DFT results

Crystal & Case & Method & Remark & Calculated mean position of the lowest majority-spin V d level in the band gap above the VBM [eV] & Calculated bottom of the lowest majority-spin V d level in the gap (above the valence band edge) [eV] & Calculated top of the lowest majority-spin vanadium d state in the gap, referenced to the valence band top [eV] & Occupation of the lowest majority-spin V d level in the band gap [%] & Share on V of the lowest majority-spin V d level in the gap [%] \\
\hline
4H-SiC (P63mc) with V on 1.56% of the Si sites (7.6×10²⁰ cm⁻³) & periodic array of neutral dopants, site beside 4 C (quasi-cubic), at the undoped r2SCAN lattice, site symmetry m, no spin-orbit coupling & r2SCAN & not checked against measurements; another form is close in energy, and other methods may prefer it & 1.11 & 1.08 & 1.15 & 100 & 82 \\